B3LYP-D4/C-PCM predicts that the third intermediate in the aqueous cleavage of the Si-N bond of SiF3-N(CH3)SiH3 (a cluster model of SiCN) by water (helped by H3PO4) (3 further explicit waters, etchant at 1 mol/L, associative path; at this point: adduct) has a distance between the central Si and the leaving N of 1.961 Å.